First-principles data

## a-InGaZnO (In:Ga:Zn = 1:2:1), O atom (bonded to 2 In and 2 Ga; 3.06 Å from the defect) at interstitial H (charge +1; as a hydroxyl; nearest metals Ga at 2.5 Å, Ga at 2.5 Å, Zn at 2.9 Å, In at 3.0 Å and In at 3.9 Å)
DFT (r2SCAN) results
remark: not checked against measurements; a learned potential made the glass; without the cell's charged background, about 0.2 eV higher per unit of positive charge; with the core hole its sign may differ
O 1s BE shift (initial state only) vs. mean O BE of the defect-free film: 0.19 eV
O 1s BE shift (initial state only, same atom, defective minus pristine): 0.08 eV

## Ru(cyclo[CH2CHCHCHCHCH]) adsorbed on Ru(10-15) precovered with 13.3 O atoms per nm², 1.35 nm² cell
optB88-vdW//rev-vdW-DF2 results
remark: the same calculation in rev-vdW-DF2 missed its lab check on clean surfaces; an adsorbate's ring lies on the surface, and has nearly left its metal; the search may have missed a lower arrangement of the layer; it binds differently on the clean surface
change in adsorption energy relative to the clean surface (positive = weaker binding): 1.53 eV

## the reaction Si2H6* → 2 SiH3* on Si-terminated IrSi(011) (axes b < a < c) precovered with 5.1 F per nm², 1.57 nm² cell
harmonic transition-state theory on rev-vdW-DF2 results
remark: this method missed its lab check on clean surfaces' barriers; an adsorbed state may be short-lived; it may split as it lands; only an estimate, as no saddle converged; further bonds break past the saddle
decadic logarithm of the forward rate coefficient in s⁻¹ at 200 °C: 5.9
decadic logarithm of the forward rate coefficient in s⁻¹ at 300 °C: 7.1
decadic logarithm of the forward rate coefficient in s⁻¹ at 400 °C: 8.0

## the reaction Nb(CH3)3Cl2* → Nb(CH2)(CH3)2Cl2* + H* on Si-terminated NbSi2(10-12) precovered with 7.8 Cl per nm², 1.53 nm² cell
harmonic transition-state theory on r2SCAN+rVV10//rev-vdW-DF2 results
remark: the same calculation in rev-vdW-DF2 missed its lab check on clean surfaces' barriers; the layer has a lower arrangement that the search missed; the surface itself rearranges; the layer rearranges into a higher form than its reference, and a lower one may exist; may be too fast, as any rise to the separated fragments isn't counted
log10 of the reactive sticking coefficient at 300 °C, neglecting site blocking by the layer: -20.9

## monoclinic hafnium oxide, Si–Cu defect pair (Si_Hf–Cu_i), charge +2, spin 1/2, about C1 symmetry, nucleus: Si with 5 O at 1.65 to 1.84 Å and 1 Cu at 2.52 Å, part of the defect, 2.52 Å from the atom with the most spin
r2SCAN on HSE06 geometries results
local spin population from Voronoi analysis: -0.004 electrons

## ordered ZnSe0.25S0.75 [P-43m], P substituting for S (P_S), an ordered alloy
hybrid DFT (HSE06) results
nearest-neighbour distance dNN of P (neighbour: Zn), charge +1: 2.31 Å
phosphorus displacement from the lattice site in the +1 charge state: 0.78 Å
nearest-neighbour distance dNN of P (neighbour: Zn), charge 0: 2.32 Å
phosphorus displacement from the lattice site in the 0 charge state: 0.08 Å

## low-density amorphous InGaZnO4 (4.75 g/cm³), O atom (neighbours Zn at 1.90 Å (which has 3 O), In at 2.10 Å (5 O), In at 2.10 Å (6 O)), defect-free, quenched sample 6, 1 eV broadening, energy scale calibrated to ZnO's measured peak
r2SCAN with a full core hole results
remark: such values missed their lab check; a learned potential made the glass
O K-edge absorption threshold (taken at a cross-section of 0.25 Mb): 531.51 eV
center of mass of the O K-edge XAS spectrum between 528 and 548 eV: 538.36 eV
energy of the 1st of 4 peaks in the oxygen K-edge X-ray absorption spectrum: 533.0 eV
absorption peak position E_peak at the O K edge (peak 2 of 4): 536.5 eV
E_peak (O K-edge absorption, peak 3 of 4): 539.5 eV
location of the 4th of 4 maxima in the O K-edge absorption cross-section: 543.7 eV

## pristine β-Mo2N(001), etch step *NH2 + *NH → *N + NH3(g) (NH3 forming from NH2 and a neighbouring NH; once the site has reacted with 3 HBr), 1.44 nm² cell
transition-state theory on rev-vdW-DF2//r2SCAN+rVV10 results
remark: not checked against measurements; its electronic state is in doubt; other bonds change too; r2SCAN+rVV10's magnetism here may be an artefact; the initial surface may have a lower form; the surface is metastable, as it has a lower form
log10 of the first-order rate constant k (s⁻¹) for crossing the barrier at 25 °C: -14.3
log10 of the first-order rate constant k (s⁻¹) for crossing the barrier at 250 °C: -2.4
log10 of the first-order rate constant k (s⁻¹) for crossing the barrier at 600 °C: 4.0

## amorphous InZnO_x (In/Zn = 1/3), O atom (bonded to 4 Zn; 3.88 Å from the defect) at an O vacancy holding two H (charge 0; as two H on metals; the missing O was bonded to 3 In and 1 Zn; nearest metals In at 1.7 Å, Zn at 2.3 Å, In at 2.4 Å, In at 2.7 Å and In at 3.6 Å)
HSE06 on r2SCAN geometries results
remark: such values missed their lab check; a learned potential made the glass
electric quadrupole coupling constant C_Q of the O-17 nucleus: -2.62 MHz

## CH3CH(CH3)OH on C6H6/Mo(110) at a precoverage of 1.7 C6H6/nm², 1.75 nm² cell
rev-vdW-DF2 results
adsorbate net charge from Bader charge analysis: -0.09 e
change in work function due to adsorption: -0.37 eV
highest-frequency harmonic mode of the adsorbate: 3277 cm-1

## clean Cu2O(111) slab, C atom (in C4H10Ga; bonded to 3 H and C; one of 2 alike) of reacted GaEt3 (split into C4H10Ga (on O) and C2H5CuO (with CuO from the slab, with no bond to the surface)), coverage 0.81 per nm²
HSE06 ΔSCF on r2SCAN+rVV10 geometries results
remark: its lab check passed, but had no case like this; another termination may be more stable; the surface is metastable, as it has a lower form; includes a rearrangement of the slab; other products may be lower
BE(C 1s) relative to E_vac of the surface prior to adsorption (single-line experimental calibration): 289.60 eV

## amorphous InGaO_x (In/Ga = 1/5), Ga atom (bonded to 4 O and 1 H; to 5 O without the defect; 1.93 Å from the defect) at interstitial H (charge -1; as H on metal; nearest metals Ga at 1.6 Å, Ga at 1.9 Å, Ga at 2.6 Å, Ga at 2.9 Å and Ga at 3.0 Å)
HSE06 on r2SCAN geometries results
remark: such values missed their lab check; a learned potential made the glass; usually not the lowest form at this charge
C_Q(⁷¹Ga): 20.8 MHz

## the reaction Si3H8* + Br* → SiH3SiH2SiH2* + HBr* on Si-terminated Mo3Si(110) precovered with 7.4 Br per nm², 1.35 nm² cell
RPBE//rev-vdW-DF2 results
remark: not checked against measurements; it may split as it lands
reaction energy with each species adsorbed separately: 0.58 eV

## α-cristobalite SiO2(101) surface with 4.9 single silanol groups per nm², gain peak (mostly the O-H stretch of weakly hydrogen-bonded OH bonded to Si) in the infrared difference spectrum (after less before, reacting groups only, field normal to the surface, 20 cm-1 line width) of the step O-SiMe3* + SiH2Cl2 → O-SiH2Cl* + SiMe3Cl (earlier: SiMe3(NMe2) binds at O-H and loses NMe2 as HNMe2), 1.6 nm² cell
r2SCAN+rVV10 results
remark: not checked against measurements; the product may have lower forms
IR intensity gained per cell (single-line equivalent at equal height): 83 km/mol

## reaction Zr(CH3NCH2)(N(CH3)2)* → Zr(N(CH3)2)* + CH3NCH2* on Al-terminated D023-ZrAl3(110)
optB88-vdW//rev-vdW-DF2 results
remark: the same calculation in rev-vdW-DF2 missed its lab check
energy barrier for the surface reaction from the adsorbed initial state: 1.38 eV

## SiH3I adsorbed on the (010) surface of ScSi with mixed Sc/Si termination (lattice parameters c < a < b)
optB88-vdW//rev-vdW-DF2 results
remark: the same calculation in rev-vdW-DF2 missed its lab check on binding energies; a pose with a barely broken bond is lower; some starts fell apart, so it may be short-lived
free energy of adsorption with harmonic vibrational contributions at 200 °C and 10 Pa: -0.74 eV
free energy of adsorption with harmonic vibrational contributions at 300 °C and 10 Pa: -0.49 eV
free energy of adsorption with harmonic vibrational contributions at 400 °C and 10 Pa: -0.25 eV

## a C vacancy near the interface of SiO2 on the polar faces of 4H-SiC (model 3), 5.8 Å into the 4H-SiC from interface 2, the C face, (000-1), of 4H-SiC against SiO2, at a site bonded to 4 Si
DFT (r2SCAN) results
remark: one site in one model; the same calculation in HSE06 missed its lab check
(+2/+1) charge transition level above the VBM of 4H-SiC: 1.07 eV
(+1/0) charge transition level above the VBM of 4H-SiC: 1.30 eV
(0/-2) charge transition level above the VBM of 4H-SiC: 2.33 eV

## GaN(0001) with three F for every four top Ga atoms, reaction Ga* + F* + HBr(g) → GaBr* + HF(g) at a top Ga atom (originally bonded to 3 N and 3 F), 1.40 nm² cell
ωB97M-V//r2SCAN+rVV10 results
remark: not checked against measurements; the polar slab has an unscreened field
reaction energy of the ligand's uptake: -0.70 eV

## amorphous InZnO_x (In/Zn = 2/1), Zn atom (bonded to 4 O at 1.92 to 2.07 Å), defect-free, quenched sample 8
r2SCAN with semicore states results
remark: such values missed their lab check; a learned potential made the glass
⁶⁷Zn NMR quadrupolar coupling parameter C_Q: 18.2 MHz

## Si0.5Ge0.5(100)-(2×1), with one H on each dimer atom, etch step (*Ge)(*Si)(*SiH)GeH + HCl(g) → (*Ge)(*Si)GeHCl + *SiH2 (HCl breaking the Ge-Si dimer bond), at the Ge that starts bonded to H at 1.54, Si at 2.40, Si at 2.46 and Ge at 2.44 Å, whose 2.46 Å bond breaks, 1.22 nm² cell
transition-state theory on RPBE//r2SCAN+rVV10 results
remark: r2SCAN+rVV10 missed its lab check on barriers; a lower path may exist; one random arrangement of the alloy
common logarithm of the rate in s⁻¹ per empty site for crossing the barrier from the gas at 1 Torr and 25 °C: -24.4
common logarithm of the rate in s⁻¹ per empty site for crossing the barrier from the gas at 1 Torr and 250 °C: -12.6
common logarithm of the rate in s⁻¹ per empty site for crossing the barrier from the gas at 1 Torr and 600 °C: -6.1

## a-InGaZnO (In:Ga:Zn = 1:4:1), Ga atom (bonded to 5 O; 2.61 Å from the defect) at interstitial H (charge -1; as H on metal; nearest metals Ga at 1.5 Å, Ga at 2.6 Å, Ga at 2.6 Å, In at 2.9 Å and Zn at 3.2 Å)
DFT (r2SCAN) results
remark: such values missed their lab check; a learned potential made the glass; usually not the lowest form at this charge; includes a lasting rearrangement of the glass
C_Q(⁷¹Ga): 20.2 MHz
quadrupolar asymmetry parameter ηQ: 0.24

## clean (-111) surface of monoclinic ZrO2, ordered monolayer of the thiol C6H5F9S (R-SH → RS* + H*, R = 1H,1H,2H,2H-perfluorohexyl, H* on a surface anion)
r2SCAN+rVV10 on rev-vdW-DF2 geometries results
remark: this kind of calculation missed its lab check; at one density or more, protons moved, so the layer isn't quite the equation's product
more stable of the coverages 2.25 and 3.38 by energy per molecule: 2.25 molecules/nm²

## Langmuir–Hinshelwood step cyclo[C(CH2CH3)(O)CHCCHCH](a) + O(a) → cyclo[C(CH2CH3)(O)CHCCCH](a) + OH(a) over Ir(100)
r2SCAN+rVV10//rev-vdW-DF2 results
remark: the same calculation in rev-vdW-DF2 missed its lab check
barrier height from the separately adsorbed reactants: 1.24 eV

## Mo(CO)6(ads) on clean Al(111), coverage 0.91 per nm², intact
r2SCAN+rVV10 results
remark: at best metastable, as a reacted form is lower in r2SCAN+rVV10
deformation energy of the substrate: 0.00 eV
E_def(adsorbate): 0.01 eV
ΔE_int of the deformed adsorbate and slab: -0.37 eV
change in nonlocal dispersion energy on adsorption: -0.29 eV